Computed values

Sr2ZnPN (P2_1/m) (300 K) was studied in r2SCAN, where its lattice thermal conductivity within one 100 nm grain (a) equals 2.4 W/(m K), its lattice thermal conductivity within one 100 nm grain (b) equals 4.3 W/(m K) and its lattice thermal conductivity within one 100 nm grain (c) equals 2.1 W/(m K).